DFT results

Task: estimate the DFT-r2SCAN result for In7HfO12 [R-3, rhombohedral].
Answer: bulk modulus 162 GPa

Q: What does DFT-r2SCAN give for MgAlTi6N8 [Fm-3m, cubic]?
A: The net moment is 0.00 μB/atom.

Task: estimate the r2SCANh result for Ga2Al5P5S3 [Cmc21, orthorhombic].
Answer: volume 21.1 Å³/atom

Task: estimate the DFT-PBEsol result for PbSc3Te6 [C2/m, monoclinic].
Answer: volume 31.9 Å³/atom

Task: estimate the DFT-r2SCAN result for K2NaSbSeS3 [Cmc21, orthorhombic].
Answer: electronic permittivity by r2SCAN 4.14

Task: estimate the DFT-r2SCAN result for a (100)-oriented surface of spinel CoRh2O4 (remark: on (100), O next to Co, H to O).
Answer: energy of H2O's fragments side by side in r2SCAN -1.42 eV

Task: estimate the derived from AMSET without the carriers' screening of phonons (r2SCAN's bands fitted to HSE06's, with spin-orbit coupling), and from the phonons' Boltzmann equation (r2SCAN+rVV10) result for Sn2Se3 [Pnma, orthorhombic] (temperature: 300).
Answer: peak figure of merit with electrons at 600 K for the lattice scaled from 300 K 0.98

Q: What does r2SCAN+U give for BaCu2O4 [I41/a, tetragonal]?
A: The volume is 13.3 Å³/atom.

Q: What does r2SCAN+rVV10 give for a (010)-oriented surface of KNaGa2BiSb7 [Pmn21, orthorhombic]?
A: The surface energy is 0.66 J/m2.

Q: What does DFT-r2SCAN give for Rh2Ir [Immm, orthorhombic]?
A: The density is 15.90 g/cm³, the energy above competing phases is -2 meV/atom, the cohesive energy is 6.03 eV/atom and the states at Fermi level is 1.04 per eV per atom.

Q: What does DFT-r2SCAN give for Cd2SnGe2Te3Se2 [P3m1]?
A: The net moment is 0.00 μB/atom.

Q: What does r2SCAN+U, an upper bound give for BaPbFeNbO6 [Aem2, orthorhombic]?
A: The depth of the polar well is 3.1 meV per atom and the barrier to reversing the polarisation is 3.1 meV per atom.

Q: What does DFT-r2SCAN give for Sr3LaO4 [P63/mmc] (remark: the magnetic order is undecided)?
A: The largest atomic moment is 0.26 μB.

Task: estimate the optB86b-vdW result for TaWSe [P4/nmm, tetragonal].
Answer: calculated band gap 0.00 eV

Task: estimate the DFT-HSE06 result for KNaHF [R3m, rhombohedral].
Answer: calculated band gap 4.64 eV

Task: estimate the DFT-r2SCAN result for Lu3PtAu2Sn3 [Imm2, orthorhombic].
Answer: resistivity at 300 K of a square wire 8 nm wide in r2SCAN 55.2 μΩ cm